HSE06 gives PbSnSeTe (No. 12) a calculated Eg of 0.45 eV. TM gives Cs3OI (No. 221) an average volume per atom of 39.5 Å^3/atom. PBEsol predicts that ordered W0.75Mo0.25 (No. 123) has a density of states within about 0.2 eV of the Fermi energy of 0.526 states/eV per atom, a Fermi-surface average of vF of 6.203 10⁵ m/s, a modulus of rigidity (Hill average) of 149.3 GPa, an aggregate Young's modulus Y (VRH) of 386.6 GPa, an elastic modulus C11 of 509.2 GPa and an elastic modulus C12 of 230.4 GPa. PBEsol gives ordered Hf0.5Zr0.5VSi (No. 107) a density of states within about 0.2 eV of the Fermi energy of 0.549 states/eV per atom, a modulus of rigidity (Hill average) of 71.84 GPa, an aggregate Young's modulus Y (VRH) of 188.7 GPa, an elastic modulus C11 of 208.4 GPa, an elastic modulus C12 of 185.4 GPa and an elastic modulus C13 of 97.82 GPa. LDA predicts that trirutile MgBi2O6 has an average volume per atom of 12.7 Å^3/atom. PBEsol gives the Ta-Mo compound TaMo2 (No. 67) an intrinsic resistivity at 300 K of 6.6 μΩ-cm. HSE06 predicts that TlCdRhCl6 (P312) (-0.5% biaxial strain in the (10-10) plane) has a lattice parameter c of 7.072 Å, a ρ of 4.006 g/cm^3, a mean distance to the closest neighbouring atom of 2.474 Å, a smallest first-neighbour distance of thallium of 3.230 Å, a longest center-to-vertex distance in the Tl coordination polyhedron of 3.247 Å and an εzz (z normal to the (10-10) plane) of 0.417 %. r2SCAN+D4 predicts that InGaAl4N3P3 (No. 8) (+3% [100] uniaxial strain) has a strain energy per atom of 7.498 meV atom⁻¹ and a stress along the uniaxial loading direction (positive for tension) of 5.148 GPa. HSE06 gives HfTa3Nb2C6 (hafnium tantalum niobium carbide) (No. 156) (remark: doubtful: it includes the strain energy of another functional's geometry) a ΔEf of -0.79 eV/atom. r2SCAN gives Rb2SrMgSb2 (rubidium strontium magnesium antimonide) (No. 115) a conduction-band effective mass of 0.17 m₀. r2SCAN gives valentinite (Sb2O3) (remark: doubtful: two programs disagree under PBEsol) a calculated Eg of 2.66 eV. In experiments on it, the optical gap is 3.3 eV (orthorhombic). HLE17 predicts that the Mg-Cu-Zn compound MgCuZn2 (No. 194) has a density of states within about 0.2 eV of the Fermi energy of 0.222 states/eV per atom.